{"formula": "lone Ni atom on a substrate-free h-BN monolayer having a divacancy", "xc": "r2SCAN+rVV10", "remark": "not checked against measurements; leaving the opening costs more", "barrier to pass through the sheet from where it lands [eV]": 0.30}
{"formula": "one Rh atom on free-standing monolayer 1H-MoTe2 with one Te vacancy in the upper face", "xc": "HSE06+rVV10 on r2SCAN+rVV10 geometries", "remark": "not checked against measurements; from below, a trap on the path costs more to leave", "barrier to pass through the sheet from where it lands (from above) [eV]": 2.78, "barrier to pass through the sheet from where it lands (from below) [eV]": 0.57}
{"formula": "single Fe atom on freestanding 1T-HfSe2 monolayer with two Se vacancies at nearest sites on opposite faces", "xc": "r2SCAN+rVV10", "remark": "not checked against measurements; the empty opening is metastable; assumes that the spin changes freely", "barrier to pass through the sheet from where it lands [eV]": 1.18}
{"formula": "Zn/1H-WSe2 free-standing monolayer with two adjacent top-face Se monovacancies (one Zn atom)", "xc": "HSE06+rVV10 on r2SCAN+rVV10 geometries", "remark": "not checked against measurements", "barrier to pass through the sheet from where it lands (from above) [eV]": 3.16, "barrier to pass through the sheet from where it lands (from below) [eV]": 2.33, "barrier to pass through the sheet from its deepest site [eV]": 3.25}
{"formula": "one Mg atom on unsupported monolayer h-BN with one missing B atom", "xc": "HSE06+rVV10 on r2SCAN+rVV10 geometries", "remark": "not checked against measurements; leaving the opening costs more", "barrier to pass through the sheet from where it lands [eV]": 1.35}
{"formula": "single Al atom on freestanding h-BN monolayer with a 21.8° tilt grain boundary of pentagon-heptagon (5-7) pairs containing B-B bonds", "xc": "HSE06+rVV10 on r2SCAN+rVV10 geometries", "remark": "not checked against measurements", "barrier to pass through the sheet from where it lands (from above) [eV]": 3.27, "barrier to pass through the sheet from where it lands (from below) [eV]": 3.05}
{"formula": "Cd adatom on free-standing bicrystalline graphene with a pentagon-heptagon tilt boundary, θ = 21.8°", "xc": "RPBE on r2SCAN+rVV10 geometries", "remark": "not checked against measurements", "barrier to pass through the sheet from where it lands [eV]": 9.62}
{"formula": "one Pt atom on free-standing monolayer h-BN with a divacancy", "xc": "r2SCAN+rVV10", "remark": "not checked against measurements; assumes that the spin changes freely; leaving the opening costs more", "barrier to pass through the sheet from where it lands [eV]": 0.40}
{"formula": "one V atom on free-standing pristine monolayer 1H-MoTe2", "xc": "RPBE on r2SCAN+rVV10 geometries", "remark": "not checked against measurements; a trap on the path costs more to leave; assumes that the spin changes freely", "barrier to pass through the sheet from where it lands [eV]": 0.93}
{"formula": "one Ti atom on free-standing monolayer 1H-MoSe2 with O in place of one Se of the upper face", "xc": "RPBE on r2SCAN+rVV10 geometries", "remark": "not checked against measurements; from below, a trap on the path costs more to leave; assumes that the spin changes freely", "barrier to pass through the sheet from where it lands (from above) [eV]": 1.23, "barrier to pass through the sheet from where it lands (from below) [eV]": 0.42}
{"formula": "one Ru atom on free-standing monolayer 1H-MoS2 with Re in place of one Mo", "xc": "rev-vdW-DF2 on r2SCAN+rVV10 geometries", "remark": "not checked against measurements", "barrier to pass through the sheet from where it lands [eV]": 3.02}
{"formula": "single Co atom on suspended single-layer 1T-PtSe2 with one V_Se in the top face", "xc": "r2SCAN+rVV10", "remark": "not checked against measurements; from below, a trap on the path costs more to leave; assumes that the spin changes freely", "barrier to pass through the sheet from where it lands (from above) [eV]": 1.99, "barrier to pass through the sheet from where it lands (from below) [eV]": 0.98}